First-principles data

- the reaction RuCl4* → RuCl3* + Cl* on Ru(0001) precovered with 5.9 Cl per nm², 1.02 nm² cell: RPBE//rev-vdW-DF2 (remark: the barrier may be too high, as the path starts above the reactants' lowest state; only an estimate, as no saddle converged) TS energy shift, covered minus clean surface, gas-referenced 3.95 eV
- InGaZnO4 (R3m) with V on 11.1% of the In sites (1.4×10²¹ cm⁻³), crystal with Ga and Zn in separate layers, periodic array of neutral dopants, at the undoped r2SCAN lattice, site symmetry m, no spin-orbit coupling: HSE06 on r²SCAN geometries (remark: not checked against measurements; another form is close in energy, and other methods may prefer it; the relaxation didn't fully converge) doping-induced valence band edge shift (aligned at the host cores) 0.005 eV, fraction of spectral weight preserved at the valence band edge 98 %, VBM weight on V 0.2 %, minority-spin VBM minus majority-spin VBM 0.003 eV, energy shift of the bottom of the conduction band on doping, with the cores of the host atoms lined up 0.106 eV, spectral weight retained by the conduction band edge 99 %
- In on Si's site near the interface of amorphous SiO2 on amorphous InGaZnO4 (model 2), 0.3 Å into the amorphous SiO2 from interface 1, at a site bonded to 4 O: hybrid DFT (HSE06) (remark: one site in one model; this method missed its lab check) (0/-1) charge transition level above the a-InGaZnO<sub>4</sub> VBM 0.78 eV, E<sub>C</sub> − E<sub>t</sub> (0/-1, a-InGaZnO<sub>4</sub>) 1.84 eV, (0/-1) charge transition level above the a-SiO<sub>2</sub> VBM 2.24 eV, E<sub>C</sub> − E<sub>t</sub> (0/-1, a-SiO<sub>2</sub>) 5.24 eV
- excess chlorine atom in a-Ta<sub>50</sub>N<sub>32</sub>O<sub>18</sub>, in one cell, at the most stable site, with nearby atoms Ta 2.45, Ta 2.47, Ta 2.60, O 2.68, O 2.70, O 2.79, O 2.80 Å away, without zero-point energy: PBEsol on rescaled r²SCAN geometries (remark: not checked against measurements; a cell of the glass isn't fully settled; a most stable site has a host atom moved to another place, and a lower one may have been missed; a learned potential made the glass) solution energy per atom at the most stable site relative to Cl<sub>2</sub> gas -1.86 eV